Calculated properties

ordered Sn₀.₅Si₀.₅(100) surface [Pmma], film thickness: 4.3 Å, termination: H by DFT-PBE -> slab thickness between the outermost non-H nuclei 2.354 Å, smallest separation between two non-hydrogen atoms 2.359 Å
ordered Ta₀.₅Nb₀.₅As₀.₅P₀.₅ [Cm], neutral As(Nb) (next to 2 As and 4 P), 36-site supercell, all Δμ = 0 relative to the elemental phases by DFT-PBEsol (remark: doubtful) -> energy of formation 4.20 eV
ordered Ga₀.₅Al₀.₅N(010) surface [Pmc2₁], 16.3 Å thick film by DFT-PBE (remark: doubtful: it includes the strain energy of another functional's geometry) -> surface energy 1.82 J/m²
PdSeS [P2₁/c] by DFT-PBEsol -> lattice parameter a 5.676 Å, b lattice parameter 7.604 Å, lattice constant c 5.589 Å, mass per unit volume 5.988 g cm⁻³, average nearest-neighbor distance ⟨d_NN⟩ 2.277 Å, cell angle beta (conventional cell) 90.60 degrees
ordered MoS₁.₇₅Se₀.₂₅ [Pm], Re(Mo) (site 3 of 4), 1-in-8 replacement by PBE+D3(BJ) -> ΔE_sub 1.90 eV
WZ GaAs(112̄0) surface, 8.0 Å thick film by PBE+D3 -> calculated VBM–CBM gap 1.43 eV; vs measured: bulk GaAs (zincblende, F-43m): band gap = 1.4 eV
SrPbHfTiO₆ [I4̄] by DFT-r2SCAN (remark: doubtful) -> average electron effective mass 0.88 mₑ
hexagonal WSi₂(0001) surface, 6.6 Å thick film by PW91 (remark: doubtful: it includes the strain energy of another functional's geometry) -> surface energy 1.93 J/m²